Calculated properties

Q: What does HSE06 ΔSCF on r2SCAN geometries give for N on O's site next to Y on Zr's site in HfZrO4 (Pc) (polar orthorhombic phase, Hf and Zr in alternate (001) planes, charge +2, on the O site with 2 Hf at 2.04 to 2.13 Å and 1 Zr at 2.17 Å, atom: Y with 7 O at 2.14 to 2.98 Å, part of the defect) (remark: such values missed their lab check, which had only other elements)?
A: The Y 3d BE shift referenced to the yttrium-on-hafnium defect with charge -1 is 0.77 eV.

Task: estimate the PBEsol ΔSCF on r2SCAN geometries result for Cu on Y's site in cubic Y2O3 (Ia-3) (charge -2, on the Y site with 6 O at 2.25 to 2.33 Å, atom: Y with 6 O at 2.15 to 2.36 Å, 3.5 Å from the defect) (remark: such values missed their lab check, which had only other elements).
Answer: Y 3d XPS chemical shift vs. the equivalent site in the defect-free crystal -0.84 eV and Y 3d core-level binding energy shift relative to the average over Y sites in the perfect crystal -0.77 eV

Q: What does PBEsol ΔSCF on r2SCAN geometries give for K on Sn's site next to Y on Sn's site in alpha-SnO (P4/nmm) (charge 0, atom: Y with 4 O at 2.15 to 2.25 Å, part of the defect) (remark: such values missed their lab check, which had only other elements; less sure, as charge may have moved towards the hole)?
A: The Y 3d BE shift referenced to the yttrium-on-tin defect with charge +1 is -0.39 eV.